Relaxed structures from a DFT study of the reaction GaCl(g) + H* → GaHCl* (insertion in a surface bond) at a surface In atom on H-covered InN(0001)

They can include metastable forms and reference structures, such as a clean host or a free molecule. Learned potentials proposed many of the starting structures, and made any amorphous part.

A slab (B3ClF9GaH18In48N48), relaxed in r2SCAN+rVV10 with the first 45 atoms held:
128
Lattice="12.2549 0 0 -6.1275 10.6131 0 0 0 27.5" pbc="T T F"
F 3.507 1.156 6
F 9.5 2.459 6
F -0.753 3.46 6
F -2.62 4.693 6
F 3.373 5.997 6
F 5.375 6.998 6
F 3.507 8.231 6
F -2.754 9.535 6
F -0.753 10.536 6
B 4.085 0 6.457
B -2.042 3.538 6.457
B 4.085 7.075 6.457
H 10.213 0 6.987
H 1.021 1.769 6.987
H 7.149 1.769 6.987
H 4.085 3.538 6.987
H 1.021 5.307 6.987
H 7.149 5.307 6.987
H -2.043 7.075 6.987
H -5.106 8.844 6.987
H 1.021 8.844 6.987
N 4.085 0 7.997
N 10.213 0 7.997
N 1.021 1.769 7.997
N 7.149 1.769 7.997
N -2.042 3.538 7.997
N 4.085 3.538 7.997
N 1.021 5.307 7.997
N 7.149 5.307 7.997
N -2.043 7.075 7.997
N 4.085 7.075 7.997
N -5.106 8.844 7.997
N 1.021 8.844 7.997
In 2.042 0 8.685
In 8.17 0 8.685
In -1.021 1.769 8.685
In 5.106 1.769 8.685
In 2.042 3.538 8.685
In 8.17 3.538 8.685
In -1.021 5.307 8.685
In 5.106 5.307 8.685
In -4.085 7.075 8.685
In 2.042 7.075 8.685
In -1.021 8.844 8.685
In 5.106 8.844 8.685
N 5.108 1.77 10.848
N 11.235 1.764 10.849
N 2.041 3.54 10.826
N 8.168 3.536 10.848
N -1.018 5.31 10.849
N 5.108 5.303 10.845
N -4.086 7.078 10.826
N 2.032 7.077 10.839
N -1.017 8.84 10.849
N 5.11 8.854 10.839
N -4.09 10.611 10.849
N 2.045 10.609 10.827
In 1.023 1.772 11.546
In 7.152 1.762 11.544
In 4.081 3.537 11.544
In 7.151 5.31 11.544
In -2.046 7.076 11.546
In 4.08 7.085 11.533
In -2.039 3.537 11.555
In 1.026 5.309 11.553
In 1.025 8.844 11.557
In 7.144 8.841 11.553
In -2.043 10.61 11.555
In 4.083 10.61 11.557
N 1.029 1.781 13.695
N 7.158 1.753 13.694
N -2.036 3.536 13.743
N 4.072 3.538 13.692
N 1.036 5.305 13.701
N 7.155 5.319 13.692
N -2.057 7.075 13.695
N 4.073 7.096 13.693
N 1.033 8.85 13.704
N 7.142 8.83 13.701
N -2.044 10.607 13.743
N 4.075 10.606 13.704
In 11.253 1.731 14.394
In 5.124 1.795 14.376
In 8.139 3.536 14.376
In -0.997 5.339 14.389
In 5.1 5.318 14.353
In 2.035 7.078 14.43
In -0.998 8.809 14.394
In 5.108 8.853 14.43
In -4.125 10.609 14.389
In 2.041 3.541 14.45
In -4.087 7.079 14.45
In 2.045 10.609 14.464
N 5.104 5.31 16.488
N 8.17 0 16.593
N -0.988 1.735 16.567
N 5.13 1.784 16.558
N 2.052 3.54 16.589
N 8.145 3.524 16.558
N -0.997 5.342 16.558
N 2.014 7.078 16.578
N 8.163 7.069 16.589
N -1.009 8.799 16.566
N 5.118 8.87 16.578
N -4.128 10.609 16.558
In -2.025 3.537 16.882
In -2.05 10.598 16.882
In 4.082 7.082 17.136
In 4.094 3.562 17.274
In 7.123 5.31 17.274
In 7.165 1.74 17.406
In 1.04 1.782 17.408
In 1.039 5.308 17.414
In -2.063 7.066 17.408
In 1.034 8.85 17.413
In 7.139 8.83 17.414
In 4.074 10.605 17.414
H 10.226 0.076 19.142
H 1.072 1.757 19.14
H 7.067 1.913 19.134
H 4.443 3.693 19.063
H 6.835 5.075 19.062
H 0.957 5.246 19.141
H -2.057 7.026 19.14
H -5.02 8.87 19.141
H 0.949 8.872 19.142
Cl 4.224 6.834 19.601
Ga 5.457 4.699 20.375
